TaN (No. 225), (1 0 0)-oriented surface, 15.4 Å slab, relaxed in the 1×1 cell, cut between atomic planes 2.20 Å apart, with Ta and N outermost on both sides by r²SCAN (remark: in r2SCAN the structure is unstable, or nearly so, even before it's strained; may depend on the slab's thickness; r2SCAN probably overstates the clean faces' magnetism) -> E$_{vac}$ − E$_F$ 2.98 eV [measured: TaN (phase not stated): work function 4.3 eV (film, approximate, gate metal)]
pristine Cu(100), ordered monolayer of the phosphonic acid C12H27O3P (R-PO(OH)2 → RPO3H* + ½ H2, R = dodecyl) by optB88-vdW on rev-vdW-DF2 geometries (remark: this kind of calculation missed its lab check; at one density or more, a proton has passed between the heads, so the equation gives their average form) -> surface density that minimises the energy per adsorbed molecule (3.94, 4.51 and 5.26 compared) 4.51 molecules/nm²
bixbyite In$_2$O$_3$ (No. 206), Ti–O complex (Ti$_{\mathrm{In}}$–O$_{\mathrm{i}}$), in its lowest form at each charge by DD-r2SCAN (remark: not checked against measurements) -> transition level ε(2+/+) measured from the VBM 0.85 eV, ∂(ε(+2/+1) − E$_{VBM}$)/∂P -22 meV/GPa, pressure coefficient of the (+2/+1) transition level relative to the conduction band, as depth below the CBM 58 meV/GPa
gas-phase reaction SnMe(OH)3 → SnMe(OH)2 + OH by a collision-limit estimate on CCSD(T)//PBE0-D3(BJ) (remark: not checked against measurements) -> log10 of the upper limit to the high-pressure-limit rate constant (s⁻¹) at 200 °C -24.7, log10 of the upper limit to the high-pressure-limit rate constant (s⁻¹) at 300 °C -17.2, log10 of the upper limit to the high-pressure-limit rate constant (s⁻¹) at 400 °C -11.9
gaseous WBr5⁺, cation of: tungsten pentabromide by ωB97M-V//ωB97X-D3(BJ) -> 2S+1 (ground state) 1
an adlayer of EtCp on Ir(111), 1.03 nm² cell by r2SCAN+rVV10//rev-vdW-DF2 (remark: not checked against measurements; a forced packing, past saturation) -> mean energy of formation per adsorbate from CH$_4$(g) and H$_2$(g) at 3.9 per nm² 6.57 eV
underdense amorphous InGaZnO$_4$ of density 5.53 g/cm³, O atom (neighbours Ga at 1.84 Å (which has 4 O), Zn at 1.89 Å (4 O), Zn at 1.96 Å (4 O)), defect-free, quenched sample 1, 1 eV broadening, energy scale calibrated to ZnO's measured peak by r2SCAN with half a core hole (remark: such values missed their lab check; a learned potential made the glass) -> X-ray absorption onset E$_{onset}$ at the O K edge (0.25 Mb criterion) 532.39 eV, center of mass of the O K-edge XAS spectrum between 528 and 548 eV 539.19 eV, position of the 1st of 2 absorption peaks at the O K edge 534.4 eV, energy of the 2nd of 2 peaks in the O K-edge XANES 538.8 eV
rhombohedral MoS$_2$, F atom occupying a S lattice site, on the 3a site with 3 Mo neighbours at a mean 2.40 Å by HSE06 (remark: this method missed its lab check on levels) -> 300 K emission peak width (FWHM) for capture of a CBM electron by the +1 charge state 0.30 eV
the gas-phase reaction Si(CH3)3(N(CH3)2) → Si(CH2)(CH3)(N(CH3)2) + CH4 by transition-state theory on r2SCAN-D4//PBE0-D3(BJ) with Lindemann falloff (remark: the same calculation in ωB97M-V missed its lab check on main-group rates) -> log10 k(T, p) in s⁻¹ for T = 300 °C, p = 100 Pa, bath gas N$_2$ -16.7
IrPdB (No. 43), r2SCAN structure, axes c < a < b by r2SCAN+SOC -> average carrier speed at the Fermi level 3.50 ×10⁵ m/s
alpha-Al$_2$O$_3$, C–F complex (C$_{\mathrm{Al}}$–F$_{\mathrm{O}}$), charge 0 by r²SCAN -> Bader effective charge of an individual O atom at a distance of 4.4 Å from the defect center -1.67 e
short-circuited metal-insulator-metal stack (metal: Ni(111), insulator: wurtzite AlN(0001)), 8 cation planes thick, fcc Ni strained to fit the film, abrupt single-domain model by RPBE on r2SCAN+rVV10 geometries (remark: the same calculation in r2SCAN+rVV10 missed its lab check; includes any change in the interface's bonding) -> ferroelectric modulation of the electron barrier height (polarisation away from minus towards the electrode) -0.25 eV
OH/H-terminated Si(100)-(2×1) (one of each per dimer, all OH on the same side of the dimer row), Si atom (in a molecule with no bond to the surface; bonded to N and 3 C) of intact adsorbed SiMe3(NMe2), coverage 0.85 per nm² by r2SCAN on r2SCAN+rVV10 geometries -> atoms-in-molecules (AIM) charge on Si in the ground state 2.85 e, Si Bader charge (core-hole state, incl. hole charge) 2.11 e, gain in QTAIM electron population of the adsorbate due to the core hole (exaggerates the charge transfer) 0.07
Co at the [1$\bar{1}$0]-tilt Σ11 (113) symmetric grain boundary in fcc Rh, substituting for Rh, 2.78 solute atoms per nm² by LDA -> magnetic moment of the Co solute 1.51 μB
GaSb, F atom occupying a Sb lattice site, neutral, F relaxed off the site, like an interstitial beside a vacancy, 1e20 defects/cm³ by PBEsol (partly with r2SCAN force constants) + T-matrix and Boltzmann transport (remark: the same calculation in r2SCAN missed its lab check; from a small supercell, whose images affect the defect strongly; the host's gap nearly or wholly closes in this functional; sensitive to a small gap between the defect's levels) -> relative lowering of the 300 K lattice thermal conductivity 66 %, 300 K thermal resistivity rise due to defects 65 m K/kW
wurtzite-type GaN with beryllium substituted on 8.33% and tin on 8.33% of the cation sites, stress-free, one quasi-random Ga40Be4Sn4N48 cell by PBEsol (remark: not checked against measurements) -> cell length a 3.182 angstrom, unit-cell dimension along the c axis 5.178 angstrom
gaseous SH(OEt), name: ethoxohydridosulfur by binary-encounter-Bethe (BEB) theory on Hartree-Fock orbitals with an ωB97M-V threshold (remark: not checked against measurements) -> total electron-impact ionization cross section at 70 eV 10.4 Å², total electron-impact ionization cross section at 100 eV 10.2 Å², total electron-impact ionization cross section at 200 eV 8.15 Å², total electron-impact ionization cross section at 500 eV 4.81 Å², total electron-impact ionization cross section at 1000 eV 2.92 Å²
Co(CH3)Cl adsorbed on Al/Co-terminated CoAl(110) by r2SCAN+rVV10//rev-vdW-DF2 (remark: the same calculation in rev-vdW-DF2 missed its lab check; the energy of spin polarization is rev-vdW-DF2's; the slab's lower magnetic state isn't used) -> formation energy ΔE$_f$ with respect to solid cobalt and gaseous CH$_4$, HCl and H$_2$ 0.21 eV
perovskite BaTiO$_3$ supercell of 8 formula units with 2 Ti replaced by Al and 1 O removed, lowest arrangement found, stress-free, space group P4mm, pseudocubic axes a ≤ b ≤ c by r2SCAN+rVV10 (remark: not checked against measurements; includes local shifts around the defects) -> site-averaged Ti polar displacement δ$_a$ 0.000 angstrom, b component of the average Ti polar displacement 0.000 angstrom, average Ti polar off-centering along c 0.152 angstrom
an O vacancy with added N near the interface of amorphous SiO2 on amorphous InGaZnO4 (model 2), 0.5 Å into the amorphous SiO2 from interface 2 by HISS (remark: one site in one model; not checked against measurements) -> binding energy of N relative to a free N atom (positive if bound), charge state +1 before and after binding 4.35 eV
amorphous Ta$_2$O$_5$ surface bearing 4.7 OH groups per nm², reaction O-H* + MoOF4 → O-MoOF3* + HF, 1.27 nm² cell, gas at 10 Pa by transition-state theory on ωB97M-V//r2SCAN+rVV10 (remark: r2SCAN+rVV10 missed its lab check on sticking probabilities; a lower path may exist; a proton moves first, over the path's highest saddle; one patch of a glass that a learned potential made; the slab has a lower form; with estimated vibrations) -> decadic logarithm of the reverse reaction rate constant, k in s⁻¹, at 250 °C 7.1, log10 of the probability of reaction per gas-surface collision at 250 °C 0.0
the aqueous equilibrium [In(C2H4NO2)(H2O)4]²⁺ ⇌ [In(C2H4NO2)(OH)(H2O)3]⁺ + H⁺, ligand, in any protonation state: glycinate by ωB97M-V/C-PCM//B3LYP-D4 with no outer waters and a literature proton hydration energy (remark: the same calculation in ωB97M-V/SMD missed its lab check) -> pK_a at 25 °C -5.3
wet chemical oxidation of the Si-Si bond of Si(SiH$_3$)$_2$F-SiH$_3$ (Si cluster model) with aqueous H$_2$O$_2$, 3 further explicit waters, etchant at 1 mol/L, multistep oxidation by ωB97M-V/C-PCM//B3LYP-D4 (remark: this method missed its lab check) -> Gibbs free energy barrier at 25 °C (largest rise from the reactants or any preceding minimum) 84.1 kJ/mol, decadic logarithm of the Eyring–Polanyi rate per bond in s⁻¹ at 25 °C with etchant at 1 mol dm⁻³ -1.9
Si-O bond-breaking step in the wet etch of Si(OH)$_3$-OAl(OH)$_2$(H$_2$O) (cluster model of Al silicate) by aqueous F⁻, 3 further explicit waters, etchant at 1 mol/L, associative path by ωB97M-V/SMD//B3LYP-D4 (remark: this method missed its lab check; the metal has fewer neighbors than in many solids, so may react far more easily than its film; the metal may hold too few waters; forms with a further bridge, which can be much lower, were left out) -> gas-phase electronic contribution to the activation free energy at 25 °C 48.3 kJ/mol, contribution of implicit solvation to the free energy of activation at 25 °C 22.5 kJ/mol, zero-point correction to the Gibbs free energy barrier at 25 °C -4.8 kJ/mol, finite-temperature enthalpy correction to the Gibbs free energy barrier (without ZPVE) at 25 °C 1.2 kJ/mol, ΔG‡ − ΔH‡ at 25 °C (entropic term, −TΔS‡) -3.3 kJ/mol